DFT-r2SCAN predicts that Ag3W4O13 (space group I4/mmm) has a formation energy of -1.8 eV per atom.

PBEsol, quasi-harmonic to first order gives CsTlHfO3 (space group Cmcm) a mean linear thermal expansion at 300 K by PBEsol of 20.9 10⁻⁶/K and a mean Grüneisen parameter at 300 K by PBEsol of 1.20.

the RPA on formation and cohesion (on PBEsol's orbitals) predicts that Pd3Zn4 (space group R-3m) has a formation energy by the RPA of -0.51 eV per atom and a cohesive energy by the RPA of 2.64 eV per atom.

DFT-r2SCAN predicts that Sc2NiC2 (space group Cmcm) has a formation energy of -0.5 eV per atom.

DFT-r2SCAN predicts that BiTaO4 (space group I41/amd) has a net magnetic moment of 0.0 μB per atom.

DFT-HSE06 predicts that Cs3RbO2 (space group R3m) has a net magnetic moment of 0.0 μB per atom.

DFT-HSE06 predicts that CsFeF4 (space group P4/mmm) has a computed least direct gap of 4.96 eV and a density of 4.25 g/cm³.

r2SCAN+rVV10 predicts that PbICl (space group P4/nmm) has an energy above competing phases of 15 meV/atom.

DFT-HSE06 predicts that Na2SnN2 (space group P-3m1) has a computed band gap of 0.0 eV.

DFT-PBE gives Li2SnF6 (space group P42/mnm) a density of 3.80 g/cm³, an energy above competing phases of -113 meV/atom and a cohesive energy of 4.22 eV/atom.

r2SCAN+U, with Eu²⁺ and U = 5 eV predicts that EuTaWO6 (space group P4mm) (U: 5, valence: 2) has a band gap with the 4f electrons by r2SCAN+U of 0.00 eV.

r2SCAN+U gives huntite-type TbFe3(BO3)4 an energy to give off O2 of 4.59 eV per molecule and a mass that the first step gives off as O2 of 2.8 %.

DFT-r2SCAN gives ReNi2Os (space group Pmmn) a density of 16.56 g/cm³, an energy above competing phases of 108 meV/atom, a cohesive energy of 6.19 eV/atom and a states at Fermi level of 0.69 per eV per atom.

r2SCAN+D4 gives Zr2Ir2BiSb (space group P3m1) a net magnetic moment of 0.0 μB per atom.

r2SCAN+rVV10 gives Tl2PtSnS4 (space group I4/mcm) a volume of 25 Å³ per atom.

r2SCAN+U gives Na5Mn24O48 (space group P4/m) (element: Na) a mean voltage of taking out all its Na of 3.17 V.

Experiment gives RbBr (cubic, Fm-3m) a formation enthalpy of -394.6 kJ/mol (298 K). r2SCAN+rVV10 gives RbBr (space group P63/mmc) a formation energy of -2.0 eV per atom.

DFT-r2SCAN gives Tl3ScF6 (space group P4/mnc) a volume of 19 Å³ per atom.

DFT-r2SCAN predicts that PdAuSn2 (space group P-3m1) has a shear modulus of 29 GPa and a Young's modulus of 80 GPa.

r2SCAN+rVV10 predicts that K3GdF6 (space group P21/c) has a computed least direct gap of 6.39 eV.

r2SCAN+U predicts that LaIn(BO3)2 (space group R-3) has a density of 5.08 g/cm³ and an energy above competing phases of 26 meV/atom.

r2SCAN+U predicts that Rb2Mn3F6 (space group R-3m) has a volume of 29 Å³ per atom.

DFT-PBE predicts that SrMnGe3 (space group P63/mmc) has a density of 6.10 g/cm³, an energy above competing phases of 54 meV/atom, a cohesive energy of 3.63 eV/atom and a states at Fermi level of 0.35 per eV per atom.

DFT-r2SCAN gives Tl2NbVO6 (space group Imm2) a formation energy of -2.1 eV per atom.

PET-OMat, anharmonic (SCPH), static frequency at 300 K (on a structure that the potential relaxed and DFT didn't) gives MnPaF6 (space group Fm-3m) (temperature: 300) a static frequency of the lowest optical mode at Γ at 300 K by SCPH in a learned potential of 31 cm⁻¹.

r2SCAN+U predicts that CoMnCrO4 (space group Imma) has a net magnetic moment of 0.0 μB per atom.

DFT-HSE06 gives CaIn2Te4 (space group I422) a computed band gap of 1.4 eV.

DFT-r2SCAN gives Mg(BrO3)2 (space group P21/c) a computed band gap of 4.9 eV.

rev-vdW-DF2 gives TlPO2F2 (space group P21/m) a formation energy of -2.2 eV per atom.

DFT-PBE predicts that Lu3S4 (space group Pm-3m) has a density of 7.05 g/cm³, an energy above competing phases of 67 meV/atom, a cohesive energy of 5.44 eV/atom and a states at Fermi level of 0.19 per eV per atom.

DFT-r2SCAN predicts that Sc2Hf5O13 (space group P1) has a bulk modulus of 224 GPa.

DFT-r2SCAN gives CaNi5 (space group P6/mmm) a shear modulus of 72 GPa and a Young's modulus of 183 GPa.